DFT results

According to hybrid DFT (HSE06), migration of the Cr interstitial in B4 ZnO (path: the lowest for long-range travel within one plane, charge +3) (remark: not checked against measurements) has a migration barrier of 1.29 eV and an activation volume for migration (positive when the barrier increases with pressure) of 6.7 Å^3.
At the rev-vdW-DF2 level, the reaction CH3C* → CH3* + C* on Al-terminated θ-CuAl2(001) shows a stretched C–C distance of the dissociating bond in the transition state of 2.28 angstrom, a TS imaginary mode frequency with a frozen slab (absolute value) of 379 cm⁻¹, a net adsorbate charge at the transition state from Bader analysis of -2.42 e and a ZPVE correction to the forward barrier height of -0.11 eV.
At the DFT (r2SCAN) level, P substituting for Ni at the Σ7 (321)[-111] symmetric tilt grain boundary in CsCl-type NiAl (substituting for Ni 0.4 Å from the boundary plane, one solute atom per 0.92 nm²) (remark: not checked against measurements; the solute relaxes over 1 Å off that site) shows a segregation energy from substitutional solution in the NiAl bulk (negative when the solute is bound) of -1.06 eV.
According to LAK + defect scattering theory, Zr on Au's site in Au (Fm-3m) has a residual resistivity per atomic percent in the dilute limit of 11.1 μΩ cm per at.%.
According to DFT (r2SCAN), an O atom (bonded to 3 Zn; 3.33 Å from the defect) at an O vacancy holding one H (charge +1; as H on metal; the missing O was bonded to 3 In and 1 Zn; nearest metals Zn at 2.1 Å, In at 2.1 Å, In at 2.6 Å, In at 3.1 Å and In at 3.2 Å) in amorphous indium zinc oxide with an atomic In:Zn ratio of 1:2 (remark: such values missed their lab check; a learned potential made the glass) has a ¹⁷O quadrupolar coupling constant C_Q of 4.90 MHz and a quadrupolar asymmetry of 0.32.
At the rev-vdW-DF2 level, H2O* dissociation to OH* and H* on the Mo/N termination of β-Mo2N(001) (remark: this method missed its lab check) shows an intrinsic activation energy of the surface step, from the adsorbed reactant of 0.55 eV and a TS energy vs. gas-phase reactant of -0.28 eV.
At the HSE06-D3(BJ)//r2SCAN+rVV10 level, the reaction BH2* → BH* + H* (decomposition of an adsorbed fragment; the group's H moves to a surface Si atom that is three or more bonds from its site, and its B atom bonds to a surface Si atom that is two bonds from its site) at the two atoms of one dimer (Si-BH2 and Si-H) on otherwise clean Si(001)-2×1 with in-plane strain ε∥ = −3.0% (surface supercell of 2.22 nm²) (remark: not checked against measurements; a state with two lone dangling bonds may have a lower, spin-polarized form; the surface rearranged as it relaxed) shows a reaction energy of -0.32 eV.
According to r2SCAN+rVV10//rev-vdW-DF2, NH3 adsorbed on Si/Ti-terminated Ti5Si3(0001) (remark: the same calculation in rev-vdW-DF2 missed its lab check; run without spin, with rev-vdW-DF2's change with spin added; the program warned about an electronic state) has a chemisorption or physisorption energy (negative if bound) of -1.37 eV.
At the LAK on r2SCAN geometries level, an O atom (bonded to 3 In and 1 Zn; 3.58 Å from the defect) at interstitial H (charge -1; as a hydroxyl; nearest metals In at 2.6 Å, In at 2.6 Å, Zn at 2.7 Å, In at 2.7 Å and In at 2.9 Å) in amorphous indium zinc oxide with an atomic In:Zn ratio of 1:1 (remark: such values missed their lab check; a learned potential made the glass; it may ionize in a larger cell; metals trap two of the electrons, and in HSE06 such forms are almost never as stable as charge +1) shows a ¹⁷O quadrupolar coupling constant C_Q of -1.18 MHz.
At the HSE06 ΔSCF on r2SCAN geometries level, an In atom (with a share of the trapped electrons; neighbours O at 2.10, 2.11, 2.23 and 2.25 Å; nearest metal In at 2.88 Å; 2.35 Å from the defect) at an O vacancy holding one H (charge -1; as H on metal; the missing O was bonded to 3 In; nearest metals In at 1.9 Å, In at 2.2 Å, In at 2.4 Å, In at 2.5 Å and Ga at 3.6 Å) in amorphous InGaZnO_x (In/Ga/Zn molar ratio 5/1/6) (remark: not checked against measurements; a learned potential made the glass; it may ionize in a larger cell; metals trap two of the electrons, and in HSE06 such forms are almost never as stable as charge +1; includes a lasting rearrangement of the glass; without the cell's charged background, about 0.2 eV higher per unit of positive charge) shows an In 3d XPS binding energy shift vs. the mean over In atoms in the defect-free film of -0.15 eV.
According to ωB97M-V//ωB97X-D3(BJ), gaseous B(CF3)2 (name: bis(trifluoromethyl)boron) has a contribution of boron 2p atomic orbitals to the molecular orbital that loses an electron on vertical ionization of 57 %, a contribution of boron 2s atomic orbitals to the molecular orbital that loses an electron on vertical ionization of 18 %, a contribution of fluorine 2p atomic orbitals to the molecular orbital that loses an electron on vertical ionization of 10 %, a share of the vertical-ionization hole orbital not accounted for by the isolated atoms' occupied shells of 10 % and an RMS radius of the orbital vacated by vertical ionization of 1.4 angstrom.
At the DFT-PBEsol level, CsCl-type CaTl (Pm-3m) (r2SCAN structure) shows a v_F (Fermi-surface average) of 9.68 ×10⁵ m/s.